Computed values

crystal & symmetry & theory & result \\
\hline
AsCaGeRu2 & I4mm & r²SCAN & ρ_calc 7.201 g/cm^3; average distance from each atom to its closest neighbor 2.585 Å; cell length a 4.219 Å; unit-cell parameter c 10.10 Å; Ca-site bond length averaged over the 22 nearest neighbours 3.490 Å \\
LaMo2N6Y & Amm2 & r²SCAN & ρ_calc 5.814 g/cm^3; average distance from each atom to its closest neighbor 1.962 Å; cell length a 6.161 Å; b-axis lattice constant 3.485 Å; unit-cell parameter c 13.40 Å; Mo-site bond length averaged over the 4 nearest neighbours 1.877 Å \\
B2Ba5O6P2Sr & P-6m2 & r²SCAN & ρ_calc 4.562 g/cm^3; average distance from each atom to its closest neighbor 2.123 Å; cell length a 5.468 Å; unit-cell parameter c 13.41 Å; mean interatomic distance between strontium and its 3 nearest neighbouring atoms 2.741 Å; mean interatomic distance between barium and its 3 nearest neighbouring atoms 2.715 Å \\
BaPdN & P42/mmc & r²SCAN & ρ_calc 6.789 g/cm^3; average distance from each atom to its closest neighbor 2.252 Å; cell length a 3.916 Å; unit-cell parameter c 8.220 Å; Pd-site bond length averaged over the 2 nearest neighbours 1.958 Å \\
Cu3Ta & Pm-3m & r²SCAN & ρ_calc 11.44 g/cm^3; average distance from each atom to its closest neighbor 2.672 Å; cell length a 3.778 Å; Cu-site bond length averaged over the 12 nearest neighbours 2.672 Å \\
AuGeSeS2 & C2/m & rVV10 & ρ_calc 5.734 g/cm^3; average distance from each atom to its closest neighbor 2.366 Å; cell length a 13.98 Å; b-axis lattice constant 3.700 Å; unit-cell parameter c 9.570 Å; ∠(a, c) of the conventional cell 105.0 deg \\
NiTaZn & P6_3/mmc & r²SCAN & ρ_calc 12.18 g/cm^3; average distance from each atom to its closest neighbor 2.521 Å; cell length a 4.302 Å; unit-cell parameter c 5.187 Å; Zn-site bond length averaged over the 14 nearest neighbours 2.772 Å \\
Ba2Sr2Zn & P4/mmm & r²SCAN & ρ_calc 3.192 g/cm^3; average distance from each atom to its closest neighbor 3.488 Å; cell length a 6.436 Å; unit-cell parameter c 6.471 Å; Zn-site bond length averaged over the 6 nearest neighbours 3.224 Å \\
Hf2MnVPt4 & Cmmm & r²SCAN & ρ_calc 15.90 g/cm^3; average distance from each atom to its closest neighbor 2.820 Å; cell length a 5.785 Å; b-axis lattice constant 7.801 Å; unit-cell parameter c 5.753 Å; Hf-site bond length averaged over the 12 nearest neighbours 2.843 Å \\
LaN6Sc5 & P-3m1 & r²SCAN & ρ_calc 4.993 g/cm^3; average distance from each atom to its closest neighbor 2.297 Å; cell length a 3.260 Å; unit-cell parameter c 16.18 Å; La-site bond length averaged over the 6 nearest neighbours 2.519 Å \\
AsIn8P7 & R3m & r²SCAN & ρ_calc 4.814 g/cm^3; average distance from each atom to its closest neighbor 2.562 Å; cell length a 4.194 Å; unit-cell parameter c 82.20 Å; In-site bond length averaged over the 4 nearest neighbours 2.569 Å \\
ScNbW4 & F-43m & r²SCAN & ρ_calc 13.57 g/cm^3; average distance from each atom to its closest neighbor 2.815 Å; cell length a 7.533 Å; Nb-site bond length averaged over the 16 nearest neighbours 3.158 Å \\
Au2CdSnTe4 & I-42m & r²SCAN & ρ_calc 7.082 g/cm^3; average distance from each atom to its closest neighbor 2.759 Å; cell length a 6.453 Å; unit-cell parameter c 12.79 Å; Sn-site bond length averaged over the 4 nearest neighbours 2.820 Å \\
As3O2S4Sb & Cm & rVV10 & ρ_calc 4.129 g/cm^3; average distance from each atom to its closest neighbor 2.213 Å; cell length a 14.91 Å; b-axis lattice constant 3.592 Å; unit-cell parameter c 7.614 Å; ∠(a, c) of the conventional cell 90.23 deg \\
Co2MgNNi & P4/mmm & r²SCAN & ρ_calc 6.573 g/cm^3; average distance from each atom to its closest neighbor 2.049 Å; cell length a 3.781 Å; unit-cell parameter c 3.797 Å; Mg-site bond length averaged over the 12 nearest neighbours 2.677 Å \\
C6GeSn & P3m1 & r²SCAN & ρ_calc 5.574 g/cm^3; average distance from each atom to its closest neighbor 1.690 Å; cell length a 2.992 Å; unit-cell parameter c 10.12 Å; C-site bond length averaged over the 4 nearest neighbours 1.821 Å \\
AgBaBrI5 & P1 & PBEsol & ρ_calc 4.627 g/cm^3; average distance from each atom to its closest neighbor 2.820 Å; cell length a 5.046 Å; b-axis lattice constant 8.256 Å; unit-cell parameter c 8.322 Å; Ba-site bond length averaged over the 8 nearest neighbours 3.473 Å \\
Ga5N4P & Imm2 & r²SCAN & ρ_calc 5.633 g/cm^3; average distance from each atom to its closest neighbor 1.989 Å; cell length a 3.311 Å; b-axis lattice constant 16.68 Å; unit-cell parameter c 4.649 Å; mean first-shell distance at the Ga site 2.008 Å \\
Ta3Ge5As & C2 & PBEsol & ρ_calc 11.39 g/cm^3; average distance from each atom to its closest neighbor 2.633 Å; cell length a 4.956 Å; b-axis lattice constant 8.594 Å; unit-cell parameter c 6.715 Å; ∠(a, c) of the conventional cell 90.55 deg \\
Ag4ScTa3 & I4mm & r²SCAN & ρ_calc 11.81 g/cm^3; average distance from each atom to its closest neighbor 2.814 Å; cell length a 4.758 Å; unit-cell parameter c 12.66 Å; Ta-site bond length averaged over the 14 nearest neighbours 3.058 Å \\
CrTiCoSi & F-43m & PBEsol & ρ_calc 6.614 g/cm^3; average distance from each atom to its closest neighbor 2.479 Å; cell length a 5.725 Å; Ti-site bond length averaged over the 8 nearest neighbours 2.479 Å \\
Al2PdSe4 & I-42m & r²SCAN & ρ_calc 4.718 g/cm^3; average distance from each atom to its closest neighbor 2.418 Å; cell length a 5.256 Å; unit-cell parameter c 12.14 Å; Pd-site bond length averaged over the 4 nearest neighbours 2.519 Å \\
Cd2SSe3TeZn3 & Cm & HSE06 & ρ_calc 5.289 g/cm^3; average distance from each atom to its closest neighbor 2.487 Å; cell length a 13.96 Å; b-axis lattice constant 4.151 Å; unit-cell parameter c 10.25 Å; ∠(a, c) of the conventional cell 120.2 deg \\
Hg3S2SeTeZn & Cm & r²SCAN & ρ_calc 7.129 g/cm^3; average distance from each atom to its closest neighbor 2.484 Å; cell length a 8.595 Å; b-axis lattice constant 8.462 Å; unit-cell parameter c 6.008 Å; ∠(a, c) of the conventional cell 90.94 deg \\
AsGa4PSb2 & Pmm2 & r²SCAN & ρ_calc 5.221 g/cm^3; average distance from each atom to its closest neighbor 2.511 Å; cell length a 4.139 Å; b-axis lattice constant 4.140 Å; unit-cell parameter c 11.66 Å; Ga-site bond length averaged over the 4 nearest neighbours 2.534 Å \\
Ge3Si3Sn2 & Pm & r²SCAN & ρ_calc 4.585 g/cm^3; average distance from each atom to its closest neighbor 2.448 Å; cell length a 6.766 Å; b-axis lattice constant 4.076 Å; unit-cell parameter c 7.085 Å; ∠(a, c) of the conventional cell 90.00 deg \\
Ga4AlNSb4 & R3m & r²SCAN & ρ_calc 5.244 g/cm^3; average distance from each atom to its closest neighbor 2.448 Å; cell length a 4.168 Å; unit-cell parameter c 50.95 Å; N-site bond length averaged over the 4 nearest neighbours 2.315 Å \\
AlCTaZr & Cm & r²SCAN & ρ_calc 8.251 g/cm^3; average distance from each atom to its closest neighbor 2.379 Å; cell length a 5.510 Å; b-axis lattice constant 9.526 Å; unit-cell parameter c 7.389 Å; ∠(a, c) of the conventional cell 104.3 deg \\
GaRhRuTa & F-43m & r²SCAN & ρ_calc 12.82 g/cm^3; average distance from each atom to its closest neighbor 2.674 Å; cell length a 6.175 Å; Ta-site bond length averaged over the 8 nearest neighbours 2.674 Å \\
FeNi2Y3 & P4/mmm & r²SCAN & ρ_calc 6.462 g/cm^3; average distance from each atom to its closest neighbor 2.885 Å; cell length a 3.361 Å; unit-cell parameter c 10.01 Å; Fe-site bond length averaged over the 8 nearest neighbours 2.878 Å \\
AgGa2Pd2Y & P-3m1 & r²SCAN & ρ_calc 8.490 g/cm^3; average distance from each atom to its closest neighbor 2.692 Å; cell length a 4.390 Å; unit-cell parameter c 6.434 Å; Ag-site bond length averaged over the 14 nearest neighbours 2.921 Å \\
Ga2Mn & P6/mmm & r²SCAN & ρ_calc 6.798 g/cm^3; average distance from each atom to its closest neighbor 2.606 Å; cell length a 4.270 Å; Ga-site bond length averaged over the 3 nearest neighbours 2.465 Å \\